First-principles data

ferroelectric orthorhombic HfO2, Y_{Hf}-V_{O} complex, charge 0, spin 1/2, on the O site with 3 Hf at a mean 2.10 Å, about C1 symmetry, nucleus: Hf with 6 O at 2.03 to 2.20 Å, with the most spin | r2SCAN on HSE06 geometries (remark: hardly checked against measurements for such a metal; the electron may be partly the host's own; the orbital term is left out, and may be large; the isotropic part lacks core polarization) | Hf-177 isotropic HFCC: 146 MHz | ¹⁷⁷Hf anisotropic hyperfine parameter b (A∥ = a + 2b): 10.2 MHz